Simulation summary

formula; system; theory; remark; O 1s BE (vs. E_vac of the adsorbate-free surface, one-point calibration to experiment) [eV]; O 1s chemical shift referenced to the substrate's own O 1s line [eV]; O 1s initial-state shift vs. the substrate line [eV]; ΔBE_final(O 1s) vs. substrate peak [eV]
α-cristobalite SiO2(101) with 4.9 single silanols per nm²; "surface O atom (bonded to Si, and to Ga of the adsorbate; 0.4 Å below the adsorbate-free surface's top heavy atom) beside the adsorbed product of the step Ga-O-H* + HfCl4 → Ga-O-HfCl3* + HCl (earlier: GaMe3 binds at O-H and loses Me as CH4, then H2O replaces the grafted group's Me with OH, releasing CH4 (twice)), coverage 0.61 per nm²"; r2SCAN ΔSCF on r2SCAN+rVV10 geometries; "its lab check passed, but had no case like this; the product may have lower forms"; 536.93; -1.05; -0.70; -0.35